formula & space group & case & theory & remark & result \\
\hline
tetragonal Ta3Be2 & No. 127 & r2SCAN structure & LAK + Boltzmann transport with a constant mean free path & the same calculation in r2SCAN missed its lab check & ordinary low-field Hall coefficient RH for B ∥ a at 295 K (negative for electrons) 0.806 ×10⁻¹⁰ m³/C; 295 K low-field ordinary Hall coefficient (B along c, electrons negative, holes positive) 2.45 ×10⁻¹⁰ m³/C; ordinary ⟨RH⟩ (295 K, B → 0, orientation average) 1.35 ×10⁻¹⁰ m³/C \\
LiIrAl2 & Fm-3m & r2SCAN structure & r2SCAN + spin-orbit coupling + Boltzmann transport with a constant mean free path & the same calculation in r2SCAN missed its lab check & ordinary low-field Hall coefficient RH at 295 K (negative for electrons) 0.459 ×10⁻¹⁰ m³/C \\
B2 LaMg & Pm-3m & - & PBEsol + Boltzmann transport with electron-phonon scattering & the same calculation in r2SCAN missed its lab check on Hall coefficients for a constant mean free path & ordinary low-field Hall coefficient RH at 295 K (negative for electrons) -1.05 ×10⁻¹⁰ m³/C; phonon-limited Hall mobility μH at 295 K 2.6 cm² V⁻¹ s⁻¹ \\
trigonal La2PBr2 & No. 164 & r2SCAN structure & r2SCAN + spin-orbit coupling + Boltzmann transport with a constant relaxation time & the same calculation in r2SCAN missed its lab check on Hall coefficients for a constant mean free path; without dispersion, so weakly bound layers or chains may lie too far apart; so anisotropic that a polycrystal's value can lie far from the mean; numerically unsure, as it hardly conducts in one direction & ordinary low-field Hall coefficient RH for B ∥ a at 295 K (negative for electrons) -8.56 ×10⁻¹⁰ m³/C; 295 K low-field ordinary Hall coefficient (B along c, electrons negative, holes positive) -7.66 ×10⁻¹⁰ m³/C; ordinary ⟨RH⟩ (295 K, B → 0, orientation average) -8.26 ×10⁻¹⁰ m³/C \\
orthorhombic RhAs & No. 62 & r2SCAN structure, axes b < a < c & r2SCAN + spin-orbit coupling + Boltzmann transport with a constant mean free path & the same calculation in r2SCAN missed its lab check; the mean Hall coefficient's sign depends on the scattering that is assumed & ordinary low-field Hall coefficient RH for B ∥ a at 295 K (negative for electrons) 0.336 ×10⁻¹⁰ m³/C; ordinary low-field Hall coefficient RH for B ∥ b at 295 K (negative for electrons) -2.32 ×10⁻¹⁰ m³/C; 295 K low-field ordinary Hall coefficient (B along c, electrons negative, holes positive) -3.13 ×10⁻¹⁰ m³/C; ordinary ⟨RH⟩ (295 K, B → 0, orientation average) -1.70 ×10⁻¹⁰ m³/C \\
KBi2 & Fd-3m & r2SCAN structure & HSE06 + Boltzmann transport with a constant relaxation time & the same calculation in r2SCAN missed its lab check on Hall coefficients for a constant mean free path; without dispersion, so weakly bound layers or chains may lie too far apart & ordinary low-field Hall coefficient RH at 295 K (negative for electrons) -0.726 ×10⁻¹⁰ m³/C \\
orthorhombic SrNi5P3 & No. 63 & r2SCAN structure, axes a < c < b & HSE06 + Boltzmann transport with a constant mean free path & the same calculation in r2SCAN missed its lab check; a component's sign depends on the scattering that is assumed & ordinary low-field Hall coefficient RH for B ∥ a at 295 K (negative for electrons) 1.85 ×10⁻¹⁰ m³/C; ordinary low-field Hall coefficient RH for B ∥ b at 295 K (negative for electrons) -0.293 ×10⁻¹⁰ m³/C; 295 K low-field ordinary Hall coefficient (B along c, electrons negative, holes positive) 2.81 ×10⁻¹⁰ m³/C; ordinary ⟨RH⟩ (295 K, B → 0, orientation average) 1.45 ×10⁻¹⁰ m³/C \\
Y2Al3Si2 & C2/m & r2SCAN structure, axes b < c < a & r2SCAN + Boltzmann transport with a constant relaxation time & this method missed its lab check on Hall coefficients for a constant mean free path & ordinary ⟨RH⟩ (295 K, B → 0, orientation average) 4.91 ×10⁻¹⁰ m³/C \\
orthorhombic MoGe2 & No. 62 & r2SCAN structure, axes b < a < c & PBEsol + Boltzmann transport with a constant relaxation time & the same calculation in r2SCAN missed its lab check on Hall coefficients for a constant mean free path; a component's sign depends on the scattering that is assumed & ordinary low-field Hall coefficient RH for B ∥ a at 295 K (negative for electrons) -2.73 ×10⁻¹⁰ m³/C; ordinary low-field Hall coefficient RH for B ∥ b at 295 K (negative for electrons) -62.8 ×10⁻¹⁰ m³/C; 295 K low-field ordinary Hall coefficient (B along c, electrons negative, holes positive) -38.4 ×10⁻¹⁰ m³/C; ordinary ⟨RH⟩ (295 K, B → 0, orientation average) -34.7 ×10⁻¹⁰ m³/C \\
tetragonal MgRuSn4 & No. 140 & r2SCAN structure & LAK + Boltzmann transport with a constant mean free path & the same calculation in r2SCAN missed its lab check; the mean Hall coefficient's sign depends on the scattering that is assumed; so anisotropic that a polycrystal's value can lie far from the mean & ordinary low-field Hall coefficient RH for B ∥ a at 295 K (negative for electrons) -18.8 ×10⁻¹⁰ m³/C; 295 K low-field ordinary Hall coefficient (B along c, electrons negative, holes positive) -22.5 ×10⁻¹⁰ m³/C; ordinary ⟨RH⟩ (295 K, B → 0, orientation average) -20.0 ×10⁻¹⁰ m³/C \\
tetragonal LaIr2As2 & No. 129 & r2SCAN structure & r2SCAN + spin-orbit coupling + Boltzmann transport with a constant mean free path & the same calculation in r2SCAN missed its lab check & ordinary low-field Hall coefficient RH for B ∥ a at 295 K (negative for electrons) 1.40 ×10⁻¹⁰ m³/C; 295 K low-field ordinary Hall coefficient (B along c, electrons negative, holes positive) 5.22 ×10⁻¹⁰ m³/C; ordinary ⟨RH⟩ (295 K, B → 0, orientation average) 2.67 ×10⁻¹⁰ m³/C \\
HfPtGa & P-62c & r2SCAN structure & r2SCAN + Boltzmann transport with a constant relaxation time & this method missed its lab check on Hall coefficients for a constant mean free path; a component's sign depends on the scattering that is assumed; so anisotropic that a polycrystal's value can lie far from the mean & ordinary low-field Hall coefficient RH for B ∥ a at 295 K (negative for electrons) -4.20 ×10⁻¹⁰ m³/C; 295 K low-field ordinary Hall coefficient (B along c, electrons negative, holes positive) 1.50 ×10⁻¹⁰ m³/C; ordinary ⟨RH⟩ (295 K, B → 0, orientation average) -2.31 ×10⁻¹⁰ m³/C \\